Computed values

According to DFT-r2SCAN, substitutional F at the O site in amorphous InGaZnO4 quenched at 3 K/ps (mean across sites, E_F at CBM, reservoirs ½F2 and ½O2) (remark: a learned potential made the glass; not checked against measurements; some sites trap no further electrons) has an energy required to form the defect in charge state +1 of -0.93 eV. At the PBE0-D3(BJ)//ωB97X-D3(BJ) level, the gas-phase dissociative electron attachment e⁻ + SnMe(OMe)3 → Sn(OMe)3 + CH3⁻ (remark: not checked against measurements) shows a thermodynamic energy threshold E_thr at 0 K of 2.82 eV. At the DFT-r2SCAN level, B on Si's site in Si2N2O (Cmc21) (in its lowest form at each charge) (remark: the supercell may bias an open shell's anisotropy; not checked against measurements) shows a lowest eigenvalue of the elastic dipole tensor in charge state 0 (positive for lattice expansion) of -8.6 eV, an intermediate eigenvalue of the elastic dipole tensor in charge state 0 (positive for lattice expansion) of -8.0 eV and a maximum eigenvalue of the elastic dipole tensor P_ij for q = 0 (positive = expansive) of -6.6 eV. At the r2SCAN-D4//ωB97X-D3(BJ) level, the gas-phase dissociative ionization e⁻ + C6F12O → i-C3F7⁺ + CF3CF2CO + 2 e⁻ (parent molecule: perfluoro(2-methyl-3-pentanone)) shows a thermodynamic energy threshold E_thr at 0 K of 12.99 eV. At the harmonic transition-state theory on rev-vdW-DF2 level, the surface step [Al(C2H5)2(acac)]_ads → [Al(C2H5)2]_ads + [acac]_ads on the Al/Ir-terminated (110) facet of IrAl (acac: acetylacetonate) (remark: this method missed its lab check on barriers; the barrier may be far too high, as the path may not begin at the reactant's lowest pose) shows a base-10 logarithm of the per-site reverse rate constant in s⁻¹ at 300 °C and unit coverages of 9.5 and a log10 of the reaction probability per gas-surface collision at 300 °C of 0.0. At the DFT-PBEsol level, Ag2/Cu(100) (lowest-energy geometry found, no chemical reaction with the support) (remark: the same calculation in r2SCAN+rVV10 missed its lab check) shows an average adatom–adatom binding energy per atom of the cluster, isolated-adatom reference (positive = attractive) of 0.12 eV, a single-atom removal energy, referenced to an isolated adatom on the surface of 0.24 eV, an energy per atom relative to the bulk metal of 0.21 eV and a per-atom atomization energy of the supported cluster, to free atoms and the bare surface of 2.88 eV. At the LAK on r2SCAN geometries level, an In atom (bonded to 5 O at 2.09 to 2.19 Å) in amorphous In-Zn oxide (In:Zn = 1:1) (defect-free, quenched sample 3) (remark: such values missed their lab check, which had only other elements; a learned potential made the glass; the sign means little, as η is near 1) shows a ¹¹⁵In quadrupolar coupling constant C_Q of 140 MHz. At the rev-vdW-DF2 level, substitutional Mo at the Si site 4.9 Å below the Ni/Si-terminated NiSi(111) surface (crystal axes b, a, c in order of increasing length) (remark: this method missed its lab check on pure metals) shows an energy to replace one silicon atom with molybdenum using the elemental solids as reservoirs of 2.67 eV. At the r2SCAN+rVV10 level, the 4-cation-layer free-standing (001) slab of C2/m θ-Al2O3 (clean slab, indexed to a 11.8 × 2.9 × 5.6 Å bulk cell) (remark: not checked against measurements; it may have no barrier to the lower form; only metastable) shows an effective coordination number (ECN) in cation layer 1 from the surface, top and bottom averaged of 4.2 and an effective coordination number (ECN) in cation layer 2 from the surface, top and bottom averaged of 4.9. At the DFT (LDA) level, Be-substituted rutile TiO2 (16-f.u. supercell, 1 Be_Ti, 1 oxygen vacancy) (lowest-energy configuration found, relaxed to zero stress, space group P1, parent rutile axes with a ≤ b) (remark: the same calculation in r2SCAN+rVV10 missed its lab check; the rutile cell is partly reconstructed; the rutile cell can't hold a distortion that may lower it; the cell is polar, so this may be a frozen ferroelectric's response; undoped rutile TiO2 comes out much too soft) shows a frequency of the a-polarised soft phonon of 183 cm⁻¹, a soft-mode wavenumber along b of 189 cm⁻¹, a frequency of the c-polarised soft phonon of 78 cm⁻¹, an a-axis soft-mode contribution normalized to the a-axis ionic dielectric constant of 0.39, a soft-mode fraction of the ionic dielectric tensor component ε_ion,bb of 0.13 and a soft-mode share of the c-axis lattice permittivity of 0.42. According to r2SCAN on HSE06 geometries, the complex formed by chlorine incorporated on the carbon sublattice and interstitial oxygen (Cl_C–O_i) in 4H-SiC (4H polytype, charge 0, spin 1/2, on the quasi-cubic site of C, about Cs symmetry, nucleus: C with 4 Si at 1.87 to 1.89 Å, 4.34 Å from the atom with the most spin, mean of 2 alike) (remark: in a test radical the isotropic part was over 25% off the all-electron value) has a ¹³C Fermi contact term a of 32.0 MHz and a dipolar part of the ¹³C hyperfine interaction, (A∥ − A_iso)/2 of 1.06 MHz. At the DFT-HSE06 level, O_S in free-standing monolayer 2H-MoS2 under 4% biaxial tensile strain (remark: such sites, shapes and spins missed their lab check) shows an overall spin moment when the charge is 0 of 0.0 μ_B, a d_NN(O–Mo), q = 0 of 2.07 Å and a net Bader charge of O in the 0 charge state of -1.09 e. According to transition-state theory on RPBE-D3(0) on r2SCAN+rVV10 geometries, one CO molecule + free-standing holey graphene (six-atom ring vacancy, 6 rim atoms each decorated with a single H) (remark: not checked against measurements; rough, by a factor of ten or more; no tunnelling) has a log10 of the through-sheet barrier-crossing rate (s⁻¹ per pore, from the gas phase at 1 bar, 25 °C) of -22.0 and a log10 of the through-sheet barrier-crossing rate (s⁻¹ per pore, from the gas phase at 1 bar, 400 °C) of -7.0. At the HSE06-D3(BJ)//r2SCAN+rVV10 level, the reaction [CH3O3S]* + HfCp(NMe2)3 → NMe2* + [CH3O3S]Hf(C5H5)(NMe2)2 (HfCp(NMe2)3 = (cyclopentadienyl)tris(dimethylamido)hafnium) at a full inhibitor layer of methanesulfonic acid (bound by MeSO3H + NH2* → CH3SO3* + NH3; 3.4 per nm²), less one molecule per cell, on amorphous Si3N4 film surface with NH2 and NH site densities of 4.3 and 4.3 nm⁻², respectively (slab cell with a surface area of 1.16 nm²) (remark: not checked against measurements; a higher saddle may lie on the way; an unconfirmed saddle; its edge-sharing tetrahedra may be unusually reactive; one patch of a glass that a learned potential made; the slab has a lower form) shows an E_TS relative to the separated reactants of 2.27 eV and a barrier height measured from the adsorbed state of 3.36 eV. At the transition-state theory on r2SCAN+rVV10 level, the reaction Ge2H6(g) → GeH3* + GeH3* (dissociative adsorption) at the two atoms of one dimer (bare Si and bare Si) on H-terminated Si(001)-(2×1) apart from the reaction site, with one subsurface Sb atom directly below the reaction site (lateral cell area of 2.36 nm²) (remark: this method missed its lab check on barriers) shows a log10 of the gas-surface reaction rate in s⁻¹ per free site at a reactant gas pressure of 1 Torr and 400 °C of 0.2, a log10 of the gas-surface reaction rate in s⁻¹ per free site at a reactant gas pressure of 1 Torr and 600 °C of 0.7, a log10 of the gas-surface reaction rate in s⁻¹ per free site at a reactant gas pressure of 1 Torr and 800 °C of 1.1, a log10 of the gas-surface reaction rate in s⁻¹ per free site at a reactant gas pressure of 1 Torr and 1000 °C of 1.3, a log10 of the surface reaction rate constant in s⁻¹, starting from the adsorbed state, at 400 °C of 8.3 and a log10 of the surface reaction rate constant in s⁻¹, starting from the adsorbed state, at 600 °C of 9.3. At the LAK on r2SCAN geometries level, an O atom (neighbours Ga at 1.82 Å (which has 4 O), Ga at 1.89 Å (3 O), Ga at 1.93 Å (5 O); 2.98 Å from the defect) at an O vacancy holding one H (charge 0; as H on metal; the missing O was bonded to 2 Ga and 2 Zn; nearest metals Ga at 1.6 Å, Ga at 1.7 Å, Zn at 2.1 Å, Zn at 2.4 Å and Zn at 2.9 Å) in non-crystalline Ga-Zn oxide of metal composition Ga:Zn = 1:1 (remark: a learned potential made the glass; this form is never the stable one in HSE06) shows an integrated s spin density within the atom's PAW sphere of 0.004 electrons and a l = 1 projected spin population in the atom's PAW augmentation sphere of 0.041 electrons. According to r2SCAN with semicore states, a Ga atom (bonded to 4 O at 1.82 to 1.92 Å) in amorphous indium gallium zinc oxide with an atomic ratio of In:Ga:Zn = 4:2:3 (non-defective cell, melt-quench realization 4) (remark: such values missed their lab check; a learned potential made the glass) has a gallium-71 quadrupolar coupling C_Q of -22.9 MHz. At the HISS level, lutetium incorporated on the hafnium sublattice (LuHf) in m-HfO2 (N↑ − N↓ equivalent to 2 μB at q = +1 and 1 μB at q = 0) (remark: the same atoms are lower as another defect) shows an offset ΔQ of the potential energy curve minima for charge states +1 and 0 of 3.37 amu^½ Å and a largest atomic displacement between the +1 and 0 charge states of 0.17 Å. At the B2GP-PLYP-D3(BJ)//ωB97X-D3(BJ) level, gaseous CuMe (name: methylcopper) (remark: not checked against measurements) shows a vertical ionization potential of 8.82 eV, an adiabatic ionization potential of 8.70 eV, a vertical electron affinity of 0.31 eV, an electron affinity (adiabatic) of 0.34 eV and a VDE of the anion of 0.38 eV. At the scalar-relativistic r2SCAN level, an isolated pair of neutral Ag and Ba atoms (lowest electronic state found, positive if the Ba end is positive) shows a dipole moment with the atoms 0.35 Å apart of 3.77 D, a dipole moment with the atoms 0.4 Å apart of 3.94 D, a dipole moment with the atoms 0.45 Å apart of 2.89 D, a dipole moment with the atoms 0.5 Å apart of -0.29 D, a dipole moment with the atoms 0.6 Å apart of 0.19 D and a dipole moment with the atoms 0.7 Å apart of 1.49 D. According to optB88-vdW//rev-vdW-DF2, the elementary step N2H4* + F* → NH2NH* + HF* on Mo(110) (remark: the same calculation in rev-vdW-DF2 missed its lab check; a lower minimum lies just before the saddle) has a barrier height from the separately adsorbed reactants of 0.81 eV. According to HSE06 + Boltzmann transport with a constant mean free path, YNi4P2 (P42/mnm) (r2SCAN lattice parameters and atomic positions) (remark: the same calculation in r2SCAN missed its lab check) has an ordinary Hall coefficient R_0 at 295 K in a weak field parallel to a (negative for electron-like carriers) of 4.07 ×10⁻¹⁰ m³/C, a 295 K low-field ordinary Hall coefficient (B along c, electrons negative, holes positive) of 6.11 ×10⁻¹⁰ m³/C and a direction-averaged initial slope dρ_H/dB of the ordinary Hall resistivity at 295 K (negative if electron-like) of 4.75 ×10⁻¹⁰ m³/C. According to scalar-relativistic Hartree-Fock, a free pair of neutral chromium and arsenic atoms (zero of energy at infinitely separated atoms, lowest electronic state obtained) (remark: not checked against measurements) has an E_int at R = 1.2 Å of 46.70 eV, an E_int at R = 1.3 Å of 30.99 eV, an E_int at R = 1.4 Å of 21.02 eV, an E_int at R = 1.5 Å of 14.48 eV, an E_int at R = 1.6 Å of 9.925 eV and an E_int at R = 1.8 Å of 4.314 eV. According to ωB97M-V//ωB97X-D3(BJ), gaseous GeMe3(iPr) (name: isopropyltrimethylgermane) (remark: not checked against measurements) has a vertical ionization potential of 9.24 eV and an adiabatic ionization potential of 8.18 eV. At the r2SCAN+rVV10 level, Nd-substituted rutile TiO2 (8-f.u. supercell, 2 Nd_Ti, 1 oxygen vacancy) (lowest-energy configuration found, relaxed to zero stress, space group P1, parent rutile axes with a ≤ b) (remark: not checked against measurements; the rutile cell is partly reconstructed; undoped rutile TiO2 comes out much too soft; includes local shifts around the defects) shows a site-averaged Ti polar displacement δ_a of 0.030 Å, an average b-axis polar displacement of titanium atoms of 0.020 Å, a mean polar off-centring of titanium along the c axis of 0.055 Å and an ionic polarization calculated from formal charges of 8.8 μC cm⁻². At the HSE06-D3(BJ)//r2SCAN+rVV10 level, the etch step PF3(g) → F (on 1 Ti) + PF2 (on 1 O and 1 Ti) (PF3 breaking its P-F bond) on bare anatase TiO2(101) (1.16 nm² cell) shows a calculated HOMO–LUMO gap of the thin slab before the step, including surface states of 4.04 eV, a HOMO level of the slab before the etch step (E_vac = 0) of -8.58 eV, a pre-reaction lowest unoccupied energy level of the slab with respect to vacuum of -4.54 eV, a calculated thin-slab energy gap at the reaction saddle point, taking surface states into account of 3.15 eV and a calculated thin-slab energy gap with the products still on the surface, taking surface states into account of 3.47 eV. According to ωB97M-V//ωB97X-D3(BJ), gaseous Te(tBu)⁻ (anion of: (tert-butyl)tellurium) has a ground-state spin multiplicity (2S + 1) of 1. At the PBEsol (partly with r2SCAN force constants) + T-matrix and Boltzmann transport level, silicon incorporated on the aluminum sublattice (SiAl) in wurtzite AlN (P63mc) (q = +1, defect density 1×10²⁰ cm⁻³, without phonon-carrier scattering) (remark: the same calculation in r2SCAN missed its lab check on dopants that give free carriers) shows a ⟨τ_ph-def⁻¹⟩ at 2 THz (mass difference only) of 0.00023 ns⁻¹, a ⟨τ_ph-def⁻¹⟩ at 3 THz (mass difference only) of 0.0012 ns⁻¹, a ⟨τ_ph-def⁻¹⟩ at 4 THz (mass difference only) of 0.0042 ns⁻¹, a ⟨τ_ph-def⁻¹⟩ at 6 THz (mass difference only) of 0.034 ns⁻¹, a ⟨τ_ph-def⁻¹⟩ at 8 THz (mass difference only) of 0.17 ns⁻¹ and a ⟨τ_ph-def⁻¹⟩ at 12 THz (mass difference only) of 0.24 ns⁻¹. According to B2GP-PLYP-D3(BJ)//ωB97X-D3(BJ), gaseous Mg(iPr-amd) (name: (N,N'-diisopropylacetamidinato)magnesium) (remark: not checked against measurements) has a vertical ionization potential of 5.80 eV, an adiabatic ionization potential of 5.64 eV, a vertical electron affinity of 0.25 eV, an electron affinity (adiabatic) of 0.41 eV and a VDE of the anion of 0.52 eV. According to DFT-PBEsol, Pbca Hf0.5Zr0.5O2 doped with V on 12.5% of cation sites, charge-compensated by vacancies on 3.12% of cation sites (stress-free, Zr14Hf13V4O64 SQS supercell, one configuration) (remark: not checked against measurements) has an energy referenced to the polar Pca21 structure of 24.5 meV per formula unit. According to RPBE, a single Mo adatom on the Co_0.75Ge_0.25 top layer of Co(0001) (remark: functionals disagree on its spin; the added element's arrangement is assumed) has an adatom–Co bond length (shortest) at the most stable site of 2.22 Å, a height above the topmost atom of the clean surface at the most stable adsorption site of 1.40 Å, a Bader charge at the most stable site of 0.40 e and a magnitude of the adatom's Hirshfeld magnetic moment (spin only) at the lowest-energy site of 0.80 μ_B. At the a collision-limit estimate on ωB97M-V//PBE0-D3(BJ) with Lindemann falloff level, the gas-phase reaction Mo(N(CH3)2)4 → Mo(N(CH3)2)3 + N(CH3)2 (remark: not checked against measurements; the products need a change of spin) shows a decadic logarithm of the maximum rate coefficient in s⁻¹ at 300 °C in 100 Pa of N2 of -5.5.